1. Na3Mn4Te6 (space group C2/m, monoclinic): r²SCAN+rVV10 max. atomic-sphere spin moment ms 4.20 μB, total energy of the lowest non-AM ordering minus that of the lowest AM ordering -68 meV per magnetic atom
2. Lu2WO6 (space group P2/c, monoclinic): r²SCAN shifted to the HSE06 gap refractive index at 589 nm for light polarized along b 2.16, n (λ = 589 nm, E at 46° to a) 2.16, refractive index n for 589 nm light polarised at 31° to the c axis 2.26
3. Rb3W2Cl9 (space group P6_3/mmc, hexagonal): r²SCAN+U+rVV10 Pugh's ratio B/G 2.16, longitudinal elastic wave velocity (vl) 2.67 km/s, speed of sound (transverse waves) 1.43 km/s, Debye-averaged speed of sound 1.59 km/s, TD 158 K, lower limit of lattice thermal conductivity 0.34 W/m·K
4. Sr2CoRhO6 (space group C2/m, monoclinic): r²SCAN+U orbital-resolved DOS at EF for Sr 4d (eV⁻¹ per Sr atom) 0.033, orbital-resolved DOS at EF for Co 3d (eV⁻¹ per Co atom) 0.14, orbital-resolved DOS at EF for Rh 4d (eV⁻¹ per Rh atom) 0.96, orbital-resolved DOS at EF for O 2p (eV⁻¹ per O atom) 0.18
5. Tl2SnCl2F4 (space group C2/m, monoclinic): r²SCAN+rVV10 E above hull 29 meV per atom, cohesive energy of the solid 3.66 eV/atom, density 6.12 g/cc, formation energy with SOC -2.024 eV/atom
6. BaMnRhO6 (space group P312): DFT (r2SCAN) mean Bader effective charge QB of Ba 1.71 e, mean Bader effective charge QB of Mn 2.01 e, mean Bader effective charge QB of Rh 1.95 e, mean Bader effective charge QB of O -0.94 e
7. ScU3O10 (space group P-1, triclinic): r²SCAN+U Vzz at the Sc nucleus -5.45 ×10²¹ V/m², EFG asymmetry parameter η at the Sc site 0.98, abs(CQ) for Sc 29.0 MHz, Sc NQR frequency ν_NQR (highest line) 5.57 MHz
8. BiSnBS4 (space group P2_1, monoclinic): r²SCAN+rVV10 shifted to the HSE06 gap refractive index extrapolated to infinite wavelength 2.83, high-frequency dielectric constant 8.02, n at 589 nm 3.16, birefringence in the long-wavelength limit 0.279, birefringence at 589 nm 0.398, direct-transition absorption onset at α = 1 × 10⁴ cm⁻¹ 2.54 eV
9. BaCo2Sn2 (space group C2/c, monoclinic): DFT (r2SCAN) resistivity–mean free path product along the worst axis 70.5 ×10⁻¹⁶ Ω m²
10. InWOF2 (space group P4/mmm, tetragonal): r²SCAN+U shifted to the HSE06 gap theoretical absorption onset relative to the band gap 1.50 eV, direct-transition absorption onset at α = 10 × 10⁴ cm⁻¹ 2.61 eV, linear absorption coefficient (direct transitions, 589 nm) 2.7 per μm, ideal solar cell efficiency for a 0.5 μm thick absorber with direct absorption only 2.0 %
11. CePaN2 (space group R-3m, rhombohedral): DFT (r2SCAN) per-atom electron population of the occupied Ce(5d) states 1.8, barycentre of the filled part of the Ce 5d band referenced to the Fermi energy -2.38 eV, per-atom electron population of the occupied Ce(4f) states 1.0, barycentre of the filled part of the Ce 4f band referenced to the Fermi energy -0.68 eV, per-atom electron population of the occupied Pa(6d) states 2.0, barycentre of the filled part of the Pa 6d band referenced to the Fermi energy -3.60 eV
12. Ti4Sn2CN (space group P-3m1, trigonal): DFT (r2SCAN) mean ε2 over 800–2500 nm (interband only, no Drude term) 29
13. RaGa2Po4 (space group I422): r²SCAN+rVV10 theoretical E_gap 0.24 eV
14. Y2Au3Ga2 (space group C2/m): DFT (r2SCAN) mean Bader effective charge QB of Y 1.71 e, mean Bader effective charge QB of Au -1.03 e, mean Bader effective charge QB of Ga -0.17 e
15. rock salt MnO (space group Fm-3m, cubic): r²SCAN+U bandgap pressure coefficient αP 21.6 meV/GPa, theoretical volumetric deformation potential of the energy gap -3.47 eV, theoretical dE_g^dir/d ln V -4.53 eV, d ln μ/d ln V of the magnetic moment μ 0.13, bulk modulus 160 GPa; vs measured: bulk modulus 146.7 GPa (300 K, isothermal)
16. Ni2Zn3Si (space group Fd-3m, cubic): DFT (r2SCAN) volume per atom 12.4 A^3/atom
17. V4Cr2C3S3 (space group C2/c, monoclinic): DFT (r2SCAN) resistivity–mean free path product along the worst axis 297 ×10⁻¹⁶ Ω m²
18. Au3SiBi (space group Pmn2_1, orthorhombic): DFT (r2SCAN) theoretical band gap including spin-orbit coupling 0.00 eV
19. Ag6PdF12 (space group R-3, rhombohedral): DFT (r2SCAN) elastic stiffness constant C11 78.7 GPa, elastic stiffness constant C12 55.4 GPa, elastic stiffness constant C13 57.6 GPa, elastic stiffness constant C33 95.3 GPa, elastic stiffness constant C44 11.1 GPa, elastic stiffness constant C14 0.2 GPa
20. Rh2VGe (space group I4/mmm, tetragonal): DFT (r2SCAN) NN Rh–Ge separation 2.65 Å, NN Rh–V separation 2.65 Å
21. Ca8GaAl2 (space group C2/m, monoclinic): DFT (r2SCAN) shear elastic modulus 19.5 GPa, Young's modulus (Y) 47.5 GPa, Poisson's ratio ν 0.21, density 2.11 g/cc, bulk modulus 27.3 GPa, Ranganathan–Ostoja-Starzewski anisotropy index 0.66
22. MnP4O12 (space group Pbcn, orthorhombic): r²SCAN+U volume per atom 13.3 A^3/atom
23. ScMoO4F (space group C2/m, monoclinic): r²SCAN shifted to the HSE06 gap n (λ = 589 nm, E at 25° to a) 1.85, refractive index n for 589 nm light polarised at 54° to the c axis 1.86, refractive index at 589 nm for light polarized along b 1.91
24. ordered TiGe0.75Si0.25 (space group P2_1/m, monoclinic): DFT (r2SCAN) theoretical E_gap 0.00 eV